Relaxed structures from a DFT study of Br on S's site at the intrinsic stacking fault on (111) in ZnS (F-43m)

They can include metastable forms and reference structures, such as a clean host or a free molecule. Learned potentials proposed many of the starting structures, and made any amorphous part.

A guest at one site (BrS95Zn96, charge +1), relaxed in r2SCAN:
192
Lattice="11.4345 -6.6017 0 0 13.2034 0 0 0 24.9151" pbc="T T T"
Zn 9.516 -3.293 0.012
Zn 7.649 -0.006 -0.001
Zn 11.427 0.026 -0.001
Zn 5.73 3.309 0.012
Zn 9.51 3.282 -0.001
Zn 3.819 6.628 -0.001
Zn 7.597 6.596 -0.001
Zn 1.906 9.888 0.012
Zn 5.736 9.884 -0.001
Zn 4.054 -0.139 0.094
Zn 1.906 3.582 0.094
Zn 11.192 6.462 0.094
S 5.717 -3.3 2.326
S 9.522 -3.296 2.33
S 7.623 0.001 2.326
S 5.724 3.305 2.33
S 9.529 3.302 2.326
S 0 6.602 2.326
S 3.812 6.602 2.326
S 7.623 6.602 2.326
S 1.906 9.896 2.33
S 3.816 -0.002 2.359
S 1.906 3.307 2.359
S 11.43 6.599 2.359
Zn 11.413 -4.388 3.126
Zn 5.738 -1.112 3.14
Zn 9.529 -1.094 3.119
Zn 3.833 2.213 3.126
Zn 7.628 2.198 3.119
Zn 11.43 2.198 3.119
Zn 1.906 5.526 3.14
Zn 5.718 5.508 3.119
Zn 9.508 5.49 3.14
Zn 3.817 8.8 3.119
Zn 7.618 8.8 3.119
Zn 1.906 12.079 3.126
S 7.623 -4.401 5.442
S 1.906 -1.1 5.444
S 9.529 -1.099 5.442
S 0 2.201 5.444
S 3.812 2.202 5.444
S 7.623 2.201 5.442
S 5.717 5.502 5.442
S 0 8.803 5.442
S 3.812 8.803 5.442
S 5.72 -1.101 5.454
S 1.906 5.505 5.454
S 9.526 5.5 5.454
Zn 9.526 -5.5 6.229
Zn 7.628 -2.203 6.231
Zn 11.432 -2.198 6.229
Zn 1.906 1.101 6.227
Zn 5.72 1.102 6.229
Zn 9.529 1.101 6.227
Zn 3.814 4.404 6.229
Zn 7.618 4.399 6.231
Zn 1.906 7.708 6.231
Zn 5.717 7.703 6.227
Zn 0 11 6.229
Zn 3.812 11 6.229
S 9.529 -5.5 8.554
S 3.811 -2.2 8.554
S 7.624 -2.201 8.555
S 1.906 1.101 8.552
S 5.717 1.101 8.554
S 9.529 1.101 8.552
S 0 4.401 8.554
S 3.812 4.401 8.554
S 7.622 4.401 8.555
S 1.906 7.704 8.555
S 5.717 7.703 8.552
S 0.001 11.003 8.554
Zn 5.718 -3.301 9.336
Zn 9.529 -3.3 9.338
Zn 0 0.001 9.336
Zn 3.812 0.001 9.336
Zn 7.624 0.001 9.336
Zn 1.906 3.301 9.336
Zn 5.717 3.301 9.338
Zn 9.529 3.301 9.336
Zn 0 6.603 9.336
Zn 3.812 6.603 9.336
Zn 7.623 6.603 9.336
Zn 1.906 9.904 9.338
S 5.717 -3.301 11.67
S 9.529 -3.3 11.672
S 0 0.001 11.67
S 3.811 0.001 11.67
S 7.623 0.001 11.67
S 1.906 3.301 11.67
S 5.718 3.302 11.672
S 9.529 3.301 11.67
S 0 6.602 11.67
S 3.812 6.602 11.67
S 7.623 6.603 11.67
S 1.906 9.903 11.672
Zn 9.529 -5.501 12.449
Zn 3.812 -2.2 12.449
Zn 7.622 -2.199 12.447
Zn 1.906 1.101 12.449
Zn 5.717 1.1 12.449
Zn 9.529 1.101 12.449
Zn 0.001 4.402 12.449
Zn 3.811 4.402 12.449
Zn 7.624 4.402 12.447
Zn 1.906 7.701 12.447
Zn 5.717 7.703 12.449
Zn 0 11.004 12.449
S 9.529 -5.501 14.788
S 3.812 -2.2 14.788
S 7.62 -2.198 14.786
S 1.906 1.101 14.789
S 5.718 1.101 14.788
S 9.529 1.101 14.788
S 0 4.402 14.788
S 3.812 4.402 14.788
S 7.626 4.403 14.786
S 1.906 7.699 14.786
S 5.717 7.703 14.788
S 0 11.003 14.788
Zn 9.526 -3.298 15.549
Zn 5.721 3.303 15.549
Zn 1.906 9.899 15.549
Zn 5.717 -3.301 15.557
Zn -0.001 0 15.554
Zn 3.812 0 15.554
Zn 7.623 0.001 15.556
Zn 1.906 3.302 15.554
Zn 9.529 3.301 15.556
Zn -0.001 6.602 15.556
Zn 3.812 6.602 15.556
Zn 7.623 6.603 15.556
S 5.716 -3.301 17.897
S 9.519 -3.294 17.889
S 0 0.001 17.897
S 3.812 0.001 17.897
S 7.623 0.002 17.897
S 1.906 3.302 17.897
S 5.727 3.307 17.889
S 9.531 3.301 17.897
S -0.001 6.601 17.897
S 3.813 6.601 17.897
S 7.624 6.604 17.897
S 1.906 9.892 17.889
Zn 11.42 -4.392 18.634
Zn 3.826 2.21 18.634
Zn 1.906 12.087 18.634
Zn 7.62 -4.401 18.663
Zn 5.72 -1.101 18.658
Zn 9.527 -1.097 18.663
Zn 7.627 2.201 18.663
Zn 11.433 2.198 18.663
Zn 1.906 5.505 18.658
Zn 5.719 5.505 18.663
Zn 9.526 5.5 18.658
Zn 3.813 8.8 18.663
S 7.622 -4.4 21.007
S 11.409 -4.386 20.993
S 5.724 -1.104 21.004
S 9.528 -1.099 21.007
S 3.838 2.216 20.993
S 7.624 2.202 21.007
S 1.906 5.51 21.004
S 5.718 5.503 21.007
S 9.522 5.498 21.004
S 0 8.802 21.007
S 3.812 8.802 21.007
S 1.906 12.074 20.993
Zn 1.906 1.101 21.478
Zn 3.833 -2.206 21.77
Zn 7.63 -2.204 21.784
Zn 5.734 1.086 21.77
Zn 9.529 1.101 21.776
Zn 0.005 4.423 21.77
Zn 3.807 4.424 21.77
Zn 7.616 4.398 21.784
Zn 11.413 4.395 21.77
Zn 1.906 7.71 21.784
Zn 5.717 7.703 21.776
Zn 9.513 7.687 21.77
S 7.623 -2.2 24.123
S 11.411 -2.182 24.116
Br 1.906 1.101 24.124
S 5.745 1.112 24.116
S 9.529 1.101 24.115
S 3.835 4.42 24.116
S 7.624 4.402 24.123
S 11.431 4.372 24.116
S 1.906 7.702 24.123
S 5.717 7.703 24.115
S 9.502 7.714 24.116
S 3.815 10.974 24.116
